DFT results

WSeTe, sheet, two layers, turned 180°, Se over W; HSE03; computed lowest direct bandgap: 1.009 eV
SnS$_2$, 2D sheet, bilayer, 0° twist, S over deeper-lying S; PBEsol+D3; computed lowest direct bandgap: 1.716 eV
VPO3, sheet; DFT-LDA (remark: doubtful: a missing or small moment may come from starting with too little spin, or none); computed lowest direct bandgap: 0.228 eV
PbBi$_2$Te$_4$, 2D sheet, bilayer, 180° twist, Te above subsurface Te; DFT-LDA; computed lowest direct bandgap: 0.599 eV